amorphous AlOF, ligand transfer F* + HCOOH → HCOO* + HF, which hands HCOO to a top Al atom (originally bonded to 4 F and 2 O), 1.39 nm² cell | ωB97M-V//r²SCAN+rVV10 (remark: not checked against measurements; one site of one small amorphous model; the starting site has a lower form) | reaction energy (from the separated reactants to the separated products, in the surface's lowest form found): -0.57 eV
reaction hfac* → CF3C(O)CC(CF3)O* + H* on Al/Cu-terminated θ-CuAl2(101), hfac: hexafluoroacetylacetonate | optB88-vdW//rev-vdW-DF2 (remark: not checked against measurements; the surface itself rearranges) | reaction energy (each species adsorbed separately): 0.38 eV
the reaction Al(C2H5)3* + NiCl2* → Al(C2H5)3Cl* + NiCl* on Al-terminated NiAl(100) | rev-vdW-DF2 (remark: this method puts whole depositions too far uphill) | reaction energy (each species adsorbed separately): -0.05 eV
a-SiO2 (1 OH per 6 Si, Si36O75H6 supercell), reaction Si-OH + H2S → Si-SH + H2O of one molecule with one Si-OH bond, at one 1.61 Å bond picked for a low transition state, with the attacked Si bonded to 4 O, and the leaving O to 1 H and 1 Si at an angle of 119° to the bond | rev-vdW-DF2 on r²SCAN+rVV10 geometries (remark: the same calculation in r2SCAN+rVV10 missed its lab check on reaction energies; the glass is a bond-switching model) | reaction energy (from the free gas and the empty glass, with the by-product removed to the gas, negative if favourable): 0.57 eV
reaction Ti(N(CH3)2)Cl2* → Ti(N(CH3)2)Cl* + Cl* on Si-terminated C49-TiSi2(021) (axes a < c < b) | RPBE//rev-vdW-DF2 (remark: this method puts whole depositions too far uphill) | reaction energy (each species adsorbed separately): -0.24 eV
SiHCl3* → SiHCl2* + Cl* on Si-terminated NbSi2(10-12) with 13.7 Si/nm² preadsorbed, 1.53 nm² cell | rev-vdW-DF2 (remark: not checked against measurements; the surface itself rearranges; the layer has a lower arrangement that the search missed) | reaction energy (each species adsorbed separately): -0.99 eV
reaction CCHCHCHC* → CHCHCHC* + C* on Ru/Si-terminated CsCl-type RuSi(110) precovered with 14.4 Si per nm², 0.97 nm² cell | RPBE//rev-vdW-DF2 (remark: not checked against measurements; the surface itself rearranges) | reaction energy (each species adsorbed separately): 0.67 eV
the reaction Co(CO)2(NO)* → Co(CO)(NO)* + CO* on Co/Si-terminated CoSi2(110) | optB88-vdW//rev-vdW-DF2 (remark: this method puts whole depositions too far uphill) | reaction energy (each species adsorbed separately): -0.43 eV
otherwise clean AlAs(110), reaction C(CH3)3* → H* + CH2C(CH3)2(g) (β-hydride elimination; the group's β H atom goes to the Al atom that bore the alkyl) at two bonded surface atoms (Al-C(CH3)3 and bare As), 1.36 nm² cell | r²SCAN+rVV10 (remark: not checked against measurements) | reaction energy (to the separated products): 1.15 eV | reaction energy (to the adsorbed products, before desorption): 0.82 eV | desorption energy of the gaseous product: 0.32 eV
a-TeO2, reaction Te-O + NH3 → Te-NH2 + H-O of one molecule with one Te-O bond, at one 1.84 Å bond picked for a low transition state, with the attacked Te bonded to 4 O, and the leaving O to 1 Te | rev-vdW-DF2 on r²SCAN+rVV10 geometries (remark: the same calculation in r2SCAN+rVV10 missed its lab check on reaction energies; a learned potential made the glass; the attacked bond doesn't fully break) | reaction energy (from the free gas and the empty glass, negative if favourable): 0.58 eV
surface dissociation step N2H4(ad) → 2 NH2(ad) on platinum(111) | RPBE//rev-vdW-DF2 (remark: not checked against measurements) | reaction energy (each species adsorbed separately): -0.38 eV
reaction AlH(N(CH3)2)2* → Al(N(CH3)2)2* + H* on Al-terminated Ni2Al3(10-11) | r²SCAN+rVV10//rev-vdW-DF2 (remark: this method puts whole depositions too far uphill) | reaction energy (each species adsorbed separately): 0.30 eV